[BEEF-vdW on rev-vdW-DF2 geometries] clean Pt(111), ordered monolayer of the phosphonic acid C18H39O3P (R-PO(OH)2 → RPO3* + H2, R = octadecyl), areal density 5 nm⁻², 1-molecule supercell (remark: this kind of calculation missed its lab check; such changes were mostly too negative): change in work function on coating = -1.53 eV
[BEEF-vdW on rev-vdW-DF2 geometries] clean Rh(111), ordered monolayer of the thiol C11H24S (R-SH → RS* + ½ H2, R = undecyl), areal density 4.6 nm⁻², 2-molecule supercell (remark: this kind of calculation missed its lab check; such changes were mostly too negative): change in work function on coating = -1.54 eV
[optB88-vdW on rev-vdW-DF2 geometries] uncoated beta-Ga2O3(010), ordered monolayer of the carboxylic acid C13H26O2 (R-COOH → RCOO* + H*, R = dodecyl, H* on a surface anion), areal density 4.37 nm⁻², 3-molecule supercell (remark: this kind of calculation missed its lab check; such changes were mostly too negative): change in work function on coating (the step in the vacuum level, with no band bending) = -1.71 eV
[rev-vdW-DF2] bare Cu(110), ordered monolayer of the amine C8H19N (R-NH2 → RNH2*, R = octyl), 5.58 molecules per nm², 1 per cell (remark: this kind of calculation missed its lab check; such changes were mostly too negative; a thicker slab binds a little more weakly): change in work function on coating = -2.69 eV
[r2SCAN+rVV10 on rev-vdW-DF2 geometries] clean Ta(110), ordered monolayer of the thiol C11H24OS (R-SH → RS* + ½ H2, R = 11-hydroxyundecyl), areal density 4.35 nm⁻², 1-molecule supercell (remark: this kind of calculation missed its lab check; such changes were mostly too negative; its size may be too small, as electrons may leak into the layer): change in work function on coating = -3.41 eV
[r2SCAN+rVV10 on rev-vdW-DF2 geometries] hydroxylated α-Al2O3(0001) (15.3 bridging OH/nm²), ordered monolayer of the aminosilane C15H33NSi (O-H* + R-SiMe2(NMe2) → O-SiMe2R* + HNMe2, R = undec-10-enyl), areal density 2.56 nm⁻², 2-molecule supercell (remark: this kind of calculation missed its lab check; such changes were mostly too negative): change in work function on coating (the step in the vacuum level, with no band bending) = 0.47 eV
[r2SCAN+rVV10 on rev-vdW-DF2 geometries] unmodified HfO2(001) in the monoclinic phase, ordered monolayer of the thiol C11H25NS (R-SH → RS* + H*, R = 11-aminoundecyl, H* on a surface anion), areal density 2.53 nm⁻², 2-molecule supercell (remark: this kind of calculation missed its lab check; such changes were mostly too negative; the surface may rebuild to a lower form): change in work function on coating (the step in the vacuum level, with no band bending) = -0.71 eV
[rev-vdW-DF2] clean rutile GeO2(110), ordered monolayer of the carboxylic acid C19H38O2 (R-COOH → RCOO* + H*, R = octadecyl, H* on a surface anion), areal density 3.74 nm⁻², 2-molecule supercell (remark: this kind of calculation missed its lab check; sensitive to the slab's thickness; such changes were mostly too negative): change in work function on coating (the step in the vacuum level, with no band bending) = -2.48 eV
[r2SCAN+rVV10 on rev-vdW-DF2 geometries] clean ZrN(100), ordered monolayer of the carboxylic acid C9H18O2 (R-COOH → RCOO* + ½ H2, R = octyl), areal density 3.82 nm⁻², 2-molecule supercell (remark: this kind of calculation missed its lab check; such changes were mostly too negative): change in work function on coating = 0.24 eV
[optB88-vdW on rev-vdW-DF2 geometries] bare RuO2(110), ordered monolayer of the carboxylic acid C13H26O2 (R-COOH → RCOO* + H*, R = dodecyl, H* on a surface anion), 5.1 molecules per nm², 2 per cell (remark: this kind of calculation missed its lab check; r2SCAN+rVV10's magnetism here may be an artefact; such changes were mostly too negative; noisy by about 0.05 eV; not every molecule is bonded to the surface; protons moved, so the layer isn't quite the equation's product; without spin, though the layer may be magnetic): change in work function on coating = -1.29 eV
[rev-vdW-DF2] clean TiN(100), ordered monolayer of the phosphonic acid C6H6F9O3P (R-PO(OH)2 → RPO3H* + ½ H2, R = 1H,1H,2H,2H-perfluorohexyl), areal density 2.8 nm⁻², 1-molecule supercell (remark: this kind of calculation missed its lab check; such changes were mostly too negative): change in work function on coating = 0.50 eV
[r2SCAN+rVV10 on rev-vdW-DF2 geometries] Ge(111), with one H on each top Ge atom, ordered monolayer of the alkene C12H7F17 (Ge-H* + R-CH=CH2 → Ge-CH2CH2R*, R = 1H,1H,2H,2H-perfluorodecyl), 2.41 molecules per nm², 1 per cell (remark: this kind of calculation missed its lab check; such changes were mostly too negative): change in work function on coating (the step in the vacuum level, with no band bending) = -0.04 eV
[optB88-vdW on rev-vdW-DF2 geometries] clean W(110), ordered monolayer of the phosphonic acid C18H39O3P (R-PO(OH)2 → RPO3H* + ½ H2, R = octadecyl), areal density 3.54 nm⁻², 1-molecule supercell (remark: this kind of calculation missed its lab check; such changes were mostly too negative; noisy by about 0.05 eV): change in work function on coating = -2.10 eV
[optB88-vdW on rev-vdW-DF2 geometries] clean rutile SnO2(110), ordered monolayer of the amine C8H19N (R-NH2 → RNH2*, R = octyl), areal density 3.11 nm⁻², 2-molecule supercell (remark: this kind of calculation missed its lab check; sensitive to the slab's thickness; such changes were mostly too negative): change in work function on coating (the step in the vacuum level, with no band bending) = -2.46 eV
[BEEF-vdW on rev-vdW-DF2 geometries] clean GaN(10-10), ordered monolayer of the thiol C2H6S (R-SH → RS* + H*, R = ethyl, H* on a surface anion), areal density 2.43 nm⁻², 2-molecule supercell (remark: this kind of calculation missed its lab check; such changes were mostly too negative): change in work function on coating (the step in the vacuum level, with no band bending) = -0.66 eV
[BEEF-vdW on rev-vdW-DF2 geometries] bare β-Mo2N(001), ordered monolayer of the carboxylic acid C5H10O2 (R-COOH → RCOO* + ½ H2, R = butyl), 5.54 molecules per nm², 1 per cell (remark: this kind of calculation missed its lab check; r2SCAN+rVV10's magnetism here may be an artefact; such changes were mostly too negative): change in work function on coating = -0.82 eV